We ran PBE+U on MnLa₂O₄ (#138) and found that its total magnetic moment per atom is 0.00 μB/atom. When GaFeMnAs (#4) (+2.25% biaxial strain in the (010) plane) is calculated with DFT-r2SCAN, the total magnetic moment per atom is 1.07 μB/atom. When Co6GeSi5 (Pmm2) (-1.5% uniaxial strain along [001]) is calculated with DFT-PBEsol, the total magnetic moment per atom is 0.20 μB/atom. We ran DFT-PBE on Al₂FeLa₃O₉ (#123) (at 4 GPa) (remark: doubtful: the k-mesh, or the interpolation on it, may be too coarse) and found that its total magnetic moment per atom is 0.16 μB/atom. When Cr₂NbHf₂N₅ (#160) (-2% biaxial strain in the (0001) plane) is calculated with DFT (LDA), the total magnetic moment per atom is 0.36 μB/atom. When Cu₂NiCo (#156) (-2.4% biaxial strain in the (0001) plane) is calculated with DFT-r2SCAN, the total magnetic moment per atom is 0.56 μB/atom. When Heusler MnCo₂Si (#225) is calculated with RPBE, the total magnetic moment per atom is 1.25 μB/atom. Experiment gives MnCo2Si (Fm-3m) a saturation moment per atom of 1.27 μB. When VKNa₂F₆ (#225) is calculated with DFT-PBE, the total magnetic moment per atom is 0.20 μB/atom. We ran DFT-r2SCAN on 1T-CrSe₂ (+3% biaxial strain in the (0001) plane) and found that its total magnetic moment per atom is 0.78 μB/atom. When an isolated sheet of CoI₂ is calculated with rSCAN, the total magnetic moment per atom is 1.00 μB/atom. We ran DFT-PBEsol on MnCuO₂ (#123) (at 6 GPa) and found that its total magnetic moment per atom is 0.00 μB/atom. We ran DFT-r2SCAN on Zn₂MnMg₃O₆ (#156) (P3m1 order with 12% unlike pairs) and found that its total magnetic moment per atom is 0.42 μB/atom. We ran PBE+U on V₃YSrO₇ (#35) and found that its total magnetic moment per atom is 0.00 μB/atom. We ran DFT-r2SCAN on Fe₂LaBaO₆ (#225) and found that its total magnetic moment per atom is 0.81 μB/atom. We ran DFT-PBE on Ni₆CoMn (#123) (+4.5% biaxial strain in the (001) plane) and found that its total magnetic moment per atom is 1.16 μB/atom. We ran WC on Ni₂PtFe (#65) and found that its total magnetic moment per atom is 1.13 μB/atom. When PtCoNi2B2 (Fmm2) is calculated with rVV10, the total magnetic moment per atom is 0.16 μB/atom. We ran DFT-PBEsol on Mn₂SiTeO₇ (#8) (-2.4% biaxial strain in the (001) plane) and found that its total magnetic moment per atom is 0.73 μB/atom. When NbVO₄ (#65) (+1.6% biaxial strain in the (001) plane, other dimensions held) is calculated with DFT-PBEsol, the total magnetic moment per atom is 0.30 μB/atom. When CoAgSnSb (Pmn21) is calculated with DFT-PBEsol, the total magnetic moment per atom is 0.13 μB/atom. We ran DFT (LDA) on V₂TiHfO₈ (#44) (+1.6% biaxial strain in the (001) plane) and found that its total magnetic moment per atom is 0.17 μB/atom. When NiPt₂Fe (#123) (+3% biaxial strain in the (110) plane, other dimensions held) is calculated with DFT-PBEsol, the total magnetic moment per atom is 1.22 μB/atom. We ran DFT-r2SCAN on AlSnCoRu (#99) (-2% biaxial strain in the (001) plane) and found that its total magnetic moment per atom is 0.16 μB/atom. We ran DFT-PBE on InNi₂Co₃La (#194) and found that its total magnetic moment per atom is 0.61 μB/atom.